DFT results

With HSE06, we obtain for a phosphorus vacancy near the interface of HfO$_2$ with the In-terminated (001) surface of InP (interface 1 (HfO$_2$ on the upper cation-terminated (001) face of InP), 8.0 Å into InP, bonded to 4 In) (remark: one site in one model; a metastable level; this method missed its lab check) a (0/-1) charge transition level above the VBM of InP of 0.94 eV, an E$_{CBM}$(InP) − ε(0/-1) of 0.38 eV, a defect level (0/-1) above E$_V$ of a-HfO$_2$ of 2.74 eV and a (0/-1) charge transition level below the CBM of amorphous HfO$_2$ of 2.82 eV.
With r²SCAN, we obtain for an O vacancy near the interface of Al2O3 on In-terminated InP(001) (0.1 Å into the amorphous Al2O3 from interface 1, the upper cation-terminated (001) face of InP against Al2O3) (remark: one site in one model; a metastable level in HSE06; includes a wider rearrangement of the stack; the same calculation in HSE06 missed its lab check) a (+1/0) charge transition level above the VBM of InP of 0.01 eV.